Q: What does r2SCAN give for the recoil ejection of NH2 from the surface of GaN(10-10):NH2,H (NH2 on each top Ga, H on each top N) (kick along the outward normal to the group NH2 as a whole, which has 1 N-Ga bond to the surface and whose N lies 0.73 Å below the highest atom, 0.99 nm² cell at 0 K)?
A: The N–Ga distance (bond to the surface, before recoil) is 1.89 angstrom, the pre-kick mean N-H bond length in the group is 1.02 angstrom, the net Bader (AIM) charge on the group in the pre-recoil state is -0.57 e, the Bader partial charge on the recoil nitrogen atom before it is kicked is -1.41 e and the mean Bader charge on the bonded Ga neighbors before the kick is 1.63 e.